Calculated properties

DFT-PBEsol predicts that AlPd8Fe2 (C2/m) has an atomic volume of 14.0 Å3/atom.

DFT-PBEsol predicts that La3GeS2 (P-3m1) has an atomic volume of 26.3 Å3/atom.